Simulation summary

When a Zn-for-Ni substitution (Zn(Ni)) in PdNi2S4 (I41/amd) (on 1 of 8 sublattice sites) is calculated with MACE-MPA-0 (machine-learned potential), the substitution energy E_sub is 0.46 eV.

When a Pb-for-Mn substitution (Pb(Mn)) in CsCl-type MnPd (on 1 of 16 sublattice sites) is calculated with PET-OMat-S (machine-learned potential), the substitution energy E_sub is 0.32 eV.

We ran LDA on a Se-for-S substitution (Se(S)) (site 2 of 2) in Sc3InS6 (R3) (on 1 of 24 sublattice sites) (remark: doubtful: it includes the strain energy of another functional's geometry) and found that its substitution energy E_sub is 0.62 eV.

We ran r²SCAN on a Ge-for-Pb substitution (Ge(Pb)) in pyrite-type PbO2 (Pa-3) (on 1 of 16 sublattice sites) and found that its substitution energy E_sub is -1.55 eV.